We ran DFT (r2SCAN) on the (010) facet of N5Sc4Zr (space group Immm, no. 71) (outermost layer N5Sc4Zr, subsurface N5Sc4Zr) and found that its azimuthally averaged tensile surface stress is 3.1 N/m.

When the (100) facet of MgNb2S4 (space group Pnnm, no. 58) (outermost layer a half layer of MgNb2, subsurface 2 S, 2 S, MgNb2 and 2 S) is calculated with DFT (r2SCAN), the azimuthally averaged tensile surface stress is 0.1 N/m.

When the (101) facet of CaCo2P2 (space group I4/mmm, no. 139) (outermost layer P, subsurface Co) is calculated with DFT (r2SCAN), the azimuthally averaged tensile surface stress is 0.9 N/m.

We ran DFT (r2SCAN) on the (010) facet of Cu2Nb8O21 (space group C2/m, no. 12) (outermost layer a half layer of Cu, subsurface 6 O) and found that its azimuthally averaged tensile surface stress is 1.3 N/m.

We ran DFT (r2SCAN) on the (001) surface of CaSc4Pd5 (space group P4/mmm) (ending in half a plane of Ca over Pd) and found that its azimuthally averaged tensile surface stress is 1.5 N/m.

When the (100) facet of Fe4Pt (space group I4/m, no. 87) (outermost layer Fe, subsurface Fe and Pt) is calculated with DFT (r2SCAN), the azimuthally averaged tensile surface stress is 2.8 N/m.

We ran DFT (r2SCAN) on the (010) surface of EuNi5As3 (space group Cmcm) (ending in 2 Ni over Eu) and found that its azimuthally averaged tensile surface stress is 0.9 N/m.

When the (001) facet of Ca3Cl2Cu2O4 (space group I4/mmm, no. 139) (outermost layer Cl, subsurface Ca) is calculated with DFT (r2SCAN), the azimuthally averaged tensile surface stress is 0.9 N/m.

When the (100) facet of Ru3ScZr2 (space group P4/mmm, no. 123) (outermost layer a half layer of Ru, subsurface ScZr2) is calculated with DFT (r2SCAN), the azimuthally averaged tensile surface stress is 1.2 N/m.

When the (001) surface of YTe2 (space group P4/nmm) (ending in Te over Y) is calculated with r²SCAN+rVV10, the azimuthally averaged tensile surface stress is 2.2 N/m.

When the (10-14) facet of F6MnSn (space group R-3, no. 148) (outermost layer F, subsurface F) is calculated with r²SCAN+U, the azimuthally averaged tensile surface stress is 0.4 N/m.

When the (01-12) facet of MoO6Sr3 (space group R-3, no. 148) (outermost layer Sr, subsurface 2 O and Sr) is calculated with DFT (r2SCAN), the azimuthally averaged tensile surface stress is -0.4 N/m.

We ran DFT (r2SCAN) on the (0001) facet of Al4Zr5 (space group P6_3/mcm, no. 193) (outermost layer a half layer of Zr2Al, subsurface Zr3Al3) and found that its azimuthally averaged tensile surface stress is 1.5 N/m.

When the (010) facet of N3ScY2 (space group Immm, no. 71) (outermost layer N3ScY2, subsurface N3ScY2) is calculated with DFT (r2SCAN), the azimuthally averaged tensile surface stress is 2.6 N/m.

When the (0001) facet of NTi3 (space group R-3c, no. 167) (outermost layer a half layer of N, subsurface 3 Ti) is calculated with DFT (r2SCAN), the azimuthally averaged tensile surface stress is 0.9 N/m.

When the (131) facet of BaGa3Sr (space group Cmcm, no. 63) (outermost layer Ga, subsurface Ga and Ba) is calculated with DFT (r2SCAN), the azimuthally averaged tensile surface stress is 0.6 N/m.

We ran DFT (r2SCAN) on the (0001) facet of Ga2LaNi2Sc (space group P-3m1, no. 164) (outermost layer a half layer of La, subsurface NiGa) and found that its azimuthally averaged tensile surface stress is 0.8 N/m.

When the (110) facet of IrSn2 (space group Fm-3m, no. 225) (outermost layer IrSn2, subsurface IrSn2) is calculated with DFT (r2SCAN), the azimuthally averaged tensile surface stress is 1.8 N/m.

We ran r²SCAN+rVV10 on the (103) facet of litharge (OPb) (outermost layer Pb, subsurface O) and found that its azimuthally averaged tensile surface stress is 0.2 N/m.

When the (001) facet of B2RuTm (space group Pnma, no. 62) (outermost layer Ru, subsurface Tm) is calculated with DFT (r2SCAN), the azimuthally averaged tensile surface stress is 1.7 N/m.

When the (10-1) facet of AgBaO3Y (space group P2_1/m, no. 11) (outermost layer O, subsurface YO) is calculated with DFT (r2SCAN), the azimuthally averaged tensile surface stress is 0.8 N/m.

We ran DFT (r2SCAN) on the (100) facet of double perovskite BiCs2F6Na (outermost layer a half layer of Cs2F2, subsurface NaBiF4) and found that its azimuthally averaged tensile surface stress is 0.6 N/m.

We ran DFT (r2SCAN) on the (110) surface of zinc-blende CuCl (space group F-43m) (ending in half a plane of CuCl over CuCl) and found that its azimuthally averaged tensile surface stress is 0.3 N/m.

When the (110) facet of C15 Zn2Zr (outermost layer a half layer of Zn, subsurface ZrZn) is calculated with DFT (r2SCAN), the azimuthally averaged tensile surface stress is 1.1 N/m.

When the (110) facet of Gd2NiO4 (space group I4/mmm, no. 139) (outermost layer a half layer of O, subsurface Gd2NiO2) is calculated with r²SCAN+U, the azimuthally averaged tensile surface stress is -0.4 N/m.

We ran DFT (r2SCAN) on the (131) facet of Fe2Ni (space group Cmcm, no. 63) (outermost layer Fe2Ni, subsurface Fe2Ni) and found that its azimuthally averaged tensile surface stress is 2.0 N/m.

We ran DFT (r2SCAN) on the (100) facet of InPt2Y2 (space group P4/mbm, no. 127) (outermost layer a half layer of In, subsurface Pt) and found that its azimuthally averaged tensile surface stress is 0.7 N/m.

We ran DFT (r2SCAN) on the (110) surface of La2Ni2Al (space group C2/c) (ending in half a plane of La over Ni) and found that its azimuthally averaged tensile surface stress is 1.5 N/m.

When the (100) facet of AlPd2Sr2 (space group Fdd2, no. 43) (outermost layer a half layer of Al, subsurface Sr) is calculated with DFT (r2SCAN), the azimuthally averaged tensile surface stress is 0.9 N/m.

When the (001) facet of LaRhSn2 (space group Cmcm, no. 63) (outermost layer LaRhSn2, subsurface LaRhSn2) is calculated with DFT (r2SCAN), the azimuthally averaged tensile surface stress is 1.8 N/m.

When the (102) surface of MgZn2BeO4 (space group I-42m) (ending in O over MgZn2BeO2) is calculated with DFT (r2SCAN), the azimuthally averaged tensile surface stress is -0.7 N/m.

When the (001) facet of EuGe2Ru2 (space group I4/mmm, no. 139) (outermost layer a half layer of Eu, subsurface Ge) is calculated with DFT (r2SCAN), the azimuthally averaged tensile surface stress is 0.2 N/m.